Computed values

| Formula | Symmetry | System | Method | Remark | Result |
|---|---|---|---|---|---|
| I incorporated at one Si lattice site lying 4.2 Å under the mixed Ru/Si termination of CsCl-type RuSi(110) | - | - | BEEF-vdW on rescaled rev-vdW-DF2 geometries | the same calculation in rev-vdW-DF2 missed its lab check on pure metals | substitution energy (I taken from gaseous HI minus ½ H2, Si returned to solid Si) 5.29 eV |
| substitutional Al atom in the top layer of Mo(111) | - | - | rev-vdW-DF2 | - | height of Al above the clean surface's top atoms 0.15 Å; displacement of Al from the lattice site 0.15 Å; distance from Al to the nearest Mo 2.66 Å; Bader charge of Al 0.50 e; largest displacement of a host atom 0.07 Å |
| amorphous In-Zn oxide (In:Zn = 1:3) | - | Zn atom (bonded to 4 O; 3.45 Å from the defect) at an O vacancy holding one H (charge +1; as H on metal; the missing O was bonded to 1 In and 3 Zn; nearest metals Zn at 1.9 Å, In at 2.1 Å, Zn at 2.3 Å, Zn at 2.8 Å and Zn at 3.2 Å) | r2SCAN | not checked against measurements; a learned potential made the glass; without the cell's charged background, about 0.2 eV higher per unit of positive charge; with the core hole its sign may differ | initial-state Zn 1s binding-energy shift (relative to its element's mean in the defect-free film) 0.63 eV; initial-state Zn 1s binding-energy shift (relative to the same atom without the defect) 0.30 eV |
| amorphous multicomponent oxide with In, Ga and Zn cations in a mole ratio of 2:1:1 | - | O atom (bonded to 1 In, 1 Ga and 2 Zn; 2.62 Å from the defect) at interstitial H (charge -1; as H on metal; nearest metals In at 1.8 Å, Ga at 2.4 Å, In at 2.6 Å, In at 3.2 Å and Zn at 3.4 Å) | LAK on r²SCAN geometries | such values missed their lab check; a learned potential made the glass; usually not the lowest form at this charge; includes a lasting rearrangement of the glass; the sign means little, as η is near 1 | quadrupole coupling C_Q of ¹⁷O -2.48 MHz |
| the gas-phase reaction Ag(iPr-fmd) → Ag + iPr-fmd | - | iPr-fmd: N,N'-diisopropylformamidinato | a collision-limit estimate on CCSD(T)//PBE0-D3(BJ) | not checked against measurements | log10 of an upper bound on the high-pressure rate constant in s⁻¹ (200 °C) -5.9; log10 of an upper bound on the high-pressure rate constant in s⁻¹ (300 °C) -1.9; log10 of an upper bound on the high-pressure rate constant in s⁻¹ (400 °C) 1.0 |
| amorphous form of InGaZnO$_4$ | - | O atom (neighbours Ga at 1.80 Å (which has 4 O), Ga at 1.92 Å (5 O), In at 2.05 Å (6 O); 3.41 Å from the defect) at an O vacancy (charge +2; the missing O was bonded to 2 Ga and 1 Zn; nearest metals Ga at 2.3 Å, Zn at 2.6 Å, Ga at 3.0 Å, Ga at 3.4 Å and Zn at 3.4 Å), 1 eV broadening, energy scale calibrated to ZnO's measured peak | LAK with a full core hole on r²SCAN geometries | such values missed their lab check; a learned potential made the glass | onset of the O K-edge absorption (where the cross-section reaches 0.25 Mb) 532.34 eV; centroid of the O K-edge absorption (over 528 to 548 eV) 539.00 eV; peak energy of the O K-edge absorption (1st of 2 peaks) 534.7 eV; peak energy of the O K-edge absorption (2nd of 2 peaks) 539.3 eV |
| O vacancy with added N near the amorphous HfO$_2$/amorphous In$_3$GaZn$_2$O$_8$ interface | - | 2.9 Å into the amorphous In3GaZn2O8 from interface 1 | r2SCAN | one site in one model; includes a wider rearrangement of the stack; a lower structure may be missing; not checked against measurements | passivation reaction energy (negative if exothermic) exchanging atoms with N2 molecules (Fermi level at mid-gap of amorphous In3GaZn2O8) 3.19 eV; passivation reaction energy (negative if exothermic) from NH3, releasing 3/2 H2 (Fermi level at mid-gap of amorphous In3GaZn2O8) 4.18 eV |
| loss of one H atom from adsorbed CH$_3$CHCHCCH to the Al/Ir-terminated IrAl(110) surface, leaving CH$_3$CCHCCH* and H* | - | - | optB88-vdW//rev-vdW-DF2 | the same calculation in rev-vdW-DF2 missed its lab check | activation barrier from the adsorbed reactant 0.80 eV; energy of the transition state relative to the gas-phase reactant -1.81 eV |
| dissociative electron capture by ZrCl yielding Zr⁻ + Cl in the gas phase | - | - | B2GP-PLYP-D3(BJ)//ωB97X-D3(BJ) | not checked against measurements; a ground state's spin is unsure; an atom's spin-orbit lowering may be too small | thermochemical threshold energy at 0 K 4.43 eV |
| monoclinic ordered Hf$_{0.5}$Zr$_{0.5}$O$_2$ | Pc, No. 7 | O vacancy, on the O site with 2 Hf + 1 Zr neighbours at a mean 2.11 Å, net spin 0 μB at charge +2 and 1 μB at charge +1 | HSE06 | the host also self-traps holes; such energies were too low in their lab check | vertical emission energy if radiative (hole capture at charge +1) 2.59 eV; vertical photoionization energy (hole release from charge +2) 4.93 eV |
| orthorhombic Ti$_5$P$_3$ | Pnma, No. 62 | - | rev-vdW-DF2 | not checked against measurements | formation energy (from solid Ti and black phosphorus) -1.17 eV/atom |
| AlH$_2$Cl* → AlH$_2$* + Cl* on Ru(0001) | - | - | r²SCAN+rVV10//rev-vdW-DF2 | the same calculation in rev-vdW-DF2 missed its lab check; the saddle is mainly another motion than the bond's breaking | activation barrier from the adsorbed reactant 0.78 eV; energy of the transition state relative to the gas-phase reactant -3.31 eV |
| near-interface hydrogen interstitial in HfO$_2$/SiO$_2$/strained Si$_{0.5}$Ge$_{0.5}$(001) (lattice-matched in plane to Si) | - | 0.3 Å into the Si0.5Ge0.5 from interface 1, the upper (001) face of Si0.5Ge0.5 against SiO2, bonded to 1 Ge + 1 Si at charge +1, bonded to 1 Si at charge -1 | HISS | one site in one model; shallow levels aren't counted | stable charge with the Fermi level at the VBM of Si0.5Ge0.5 1 e; stable charge with the Fermi level at the CBM of Si0.5Ge0.5 -1 e |
| ligand-exchange equilibrium [AsO$_2$(HO$_2$)(OH)]⁻ + H$_2$O$_2$ ⇌ [AsO$_2$(HO$_2$)$_2$]⁻ + H$_2$O in water | - | ligand, in any protonation state: peroxide | PBE0-D3(BJ)/SMD//B3LYP-D4 with no outer waters | not checked against measurements, and ωB97M-V/SMD's mean absolute error on binding constants is 8.1 log units | log10 of the equilibrium constant at 25 °C -3.5 |
| rutile cell of 8 TiO$_2$ formula units in which 1 Ga and 1 P occupy Ti sites | - | lowest arrangement found, stress-free, space group Cm, the ideal rutile cell's axes a ≤ b | r²SCAN+rVV10 | not checked against measurements; functionals give different space groups; the cell is polar, so this may be a frozen ferroelectric's response; undoped rutile TiO2 comes out much too soft; includes local shifts around the defects | ionic polarization from formal charges 16.4 μC/cm² |
| hydroxylated monoclinic HfO$_2$(-111) slab carrying 2.3 bridging and 2.3 terminal OH groups per square nanometer | - | band of the bend of OH bonded to Hf and Zn (the higher in wavenumber of 2 such; one mode per cell) at the reacting site after the step O-H* + ZnEt2 → O-ZnEt* + C2H6, 1.3 nm² cell | PBEsol | such values missed their lab check in r2SCAN+rVV10; the product may have lower forms | harmonic wavenumber 860 cm-1 |
| tetragonal (P42/nmc) ZrO$_2$:Y with Y at a cation-site fraction of 6.25% and compensating V_O at an O-site fraction of 1.56% | - | clamped to the polar phase's (111) plane at +1% biaxial strain, in its own lowest orientation, one quasi-random Zr30Y2O63 cell | r²SCAN+rVV10 | - | mean Bader charge of Y 2.26 e; mean Bader charge of Zr 2.69 e; mean Bader charge of O -1.35 e |
| 2H-tungsten(IV) selenide | - | Er dopant on a W site | HSE06 | the carriers may be the host's own; not checked against measurements; 4f levels left out | transition level above valence band (0/-1) 0.42 eV; transition level below conduction band (0/-1) 1.10 eV; transition level above valence band (-1/-2) 0.84 eV; transition level below conduction band (-1/-2) 0.67 eV |
| isolated neutral Ca–Kr diatomic system | - | lowest electronic state found, spin-unrestricted | scalar-relativistic r²SCAN | - | expectation value of S² (3.25 Å apart) 0.00; expectation value of S² (3.5 Å apart) 0.00; expectation value of S² (3.75 Å apart) 0.00; expectation value of S² (4 Å apart) 0.00 |
| a-HfO$_2$/a-InGa$_3$Zn$_2$O$_8$ stack | - | Hf atom (bonded to 7 O at 2.02 to 2.64 Å; 0.8 Å into the amorphous HfO2 from the interface) in a stack | HSE06 | one small model of the interface | intrinsic-atomic-orbital (IAO) charge of Hf (ground state) 1.55 e |
| amorphous In-Ga oxide (In:Ga = 3:1) | - | O atom (bonded to 3 In and 1 Ga; 2.97 Å from the defect) at interstitial H (charge -1; as a hydroxyl; nearest metals Ga at 2.4 Å, Ga at 2.5 Å, In at 2.7 Å, Ga at 2.8 Å and In at 3.0 Å) | r2SCAN | not checked against measurements; a learned potential made the glass; it may ionize in a larger cell; metals trap two of the electrons, and in HSE06 such forms are almost never as stable as charge +1; includes a lasting rearrangement of the glass; without the cell's charged background, about 0.2 eV higher per unit of positive charge; with the core hole its sign may differ | initial-state O 1s binding-energy shift (relative to its element's mean in the defect-free film) 0.29 eV; initial-state O 1s binding-energy shift (relative to the same atom without the defect) -0.33 eV |
| loss of one H atom from adsorbed CH$_3$NC(CH$_3$)NCH to the Al/Co-terminated CoAl(110) surface, leaving CH$_2$NC(CH$_3$)NCH* and H* | - | - | harmonic transition-state theory on r²SCAN+rVV10//rev-vdW-DF2 | the same calculation in rev-vdW-DF2 missed its lab check on barriers; the slab's lower magnetic state isn't used | log10 of the forward rate constant in s⁻¹ (200 °C) 7.1; log10 of the forward rate constant in s⁻¹ (300 °C) 8.0; log10 of the forward rate constant in s⁻¹ (400 °C) 8.6; log10 of the backward rate constant in s⁻¹ (300 °C, per site at unit coverages) 4.3 |
| In,Ta co-doped antipolar orthorhombic Pbca ZrO$_2$ with 6.25% In and 6.25% Ta on the cation sites | - | stress-free, one quasi-random Zr28In2Ta2O64 cell | PBEsol | not checked against measurements | computed band gap (counting any defect levels) 3.62 eV |
| 180° DW on (010) in o-Zr$_{0.806}$Ti$_{0.194}$O$_2$ (Pca21) | - | with the tetragonal pattern kept and the polar layers in register, one random arrangement of 216 sites | r²SCAN+rVV10 | not checked against measurements; the walls aren't all flat | wall energy 76 mJ/m² |
| amorphous In-Ga-Zn oxide (In:Ga:Zn = 3:1:1) | - | O atom (neighbours Ga at 1.94 Å (which has 5 O), Zn at 1.99 Å (4 O), Zn at 2.11 Å (5 O), In at 2.13 Å (4 O); 3.24 Å from the defect) at an O vacancy (charge +1; the missing O was bonded to 3 In; nearest metals In at 1.9 Å, In at 2.1 Å, In at 2.7 Å, Zn at 3.2 Å and In at 3.6 Å) | HSE06 on r²SCAN geometries | a learned potential made the glass; this form is never the stable one in HSE06 | net s spin on the atom (in its PAW sphere) 0.004 electrons; net p spin on the atom (in its PAW sphere) 0.070 electrons |
| protolytic elimination of HF from TaF$_5$ + N$_2$H$_4$ to form Ta(NH$_2$NH)F$_4$ in the gas phase | - | - | CCSD(T)//ωB97X-D3(BJ) | the same calculation in ωB97M-V missed its lab check on activation energies; the saddle lies below the separated products; its basis overbinds saddles with such heavy atoms, so the barrier is probably too low | activation enthalpy at 298 K (from separated reactants, singlet path) 12.1 kJ/mol |
| the aqueous equilibrium [Ir(NH3)(H2O)5]³⁺ ⇌ [Ir(NH3)(OH)(H2O)4]²⁺ + H⁺ | - | - | r²SCAN-D4/SMD//B3LYP-D4 with no outer waters and a literature proton hydration energy | the same calculation in ωB97M-V/SMD missed its lab check; the method's mean absolute error on like measurements is 4.0 log units | pKa at 25 °C -2.5 |
| wz-CoO(0001) with 5.7 bridging OH nm⁻², as a model of the native oxide on cobalt | - | reaction O-H* + Ru(EtCp)2 → O-Ru(EtCp)* + EtCpH (Ru(EtCp)2 = bis(ethylcyclopentadienyl)ruthenium) at a full inhibitor layer of butanethiol (bound by BuSH + OH* → C4H9S* + H2O; 5.7 per nm²), less one molecule per cell,, 1.40 nm² cell | HSE06-D3(BJ)//r²SCAN+rVV10 | not checked against measurements; a structure isn't fully relaxed; from a constrained structure, not a true saddle | transition-state energy (relative to the separated reactants) 6.42 eV; activation barrier (from the adsorbed state) 7.00 eV; shift of the transition-state energy by the inhibitor (inhibited less uninhibited surface, each at its best site) 5.24 eV |
| the reaction CH3NH2* → CH2NH2* + H* on Hf/N-terminated HfN(100) | - | - | optB88-vdW//rev-vdW-DF2 | not checked against measurements; the program warned about an electronic state | reaction energy (each species adsorbed separately) -0.23 eV |
| gaseous B(SH) | - | name: (sulfanyl)boron | ωB97M-V//ωB97X-D3(BJ) | - | B 2s share of the orbital emptied by vertical ionization 50 %; B 2p share of the orbital emptied by vertical ionization 28 %; S 3p share of the orbital emptied by vertical ionization 16 %; share of the orbital emptied by vertical ionization that lies outside the free atoms' occupied shells 5 %; root-mean-square radius of the orbital emptied by vertical ionization 1.5 Å |
| atomic H adsorbed on Rh(111) precovered with 13.9 F per nm² | - | 1.01 nm² cell | RPBE//rev-vdW-DF2 | the same calculation in rev-vdW-DF2 missed its lab check on clean surfaces; an adsorbed atom has sunk below the surface | formation energy (against H2(g)) 0.51 eV; change in adsorption energy from the clean surface (positive if weaker) 0.88 eV |
| amorphous indium-zinc oxide (5:1 In:Zn) | - | In atom (neighbours O at 2.11, 2.21, 2.22, 2.23 and 2.30 Å; H at 1.87 Å; nearest metal Zn at 3.08 Å; 1.87 Å from the defect) at interstitial H (charge -1; as H on metal; nearest metals In at 1.9 Å, In at 1.9 Å, Zn at 2.8 Å, Zn at 2.9 Å and In at 3.1 Å) | HSE06 ΔSCF on r²SCAN geometries | not checked against measurements; a learned potential made the glass; usually not the lowest form at this charge; includes a lasting rearrangement of the glass; without the cell's charged background, about 0.2 eV higher per unit of positive charge | core-level In 3d binding-energy shift (relative to its element's mean in the defect-free film) 0.08 eV |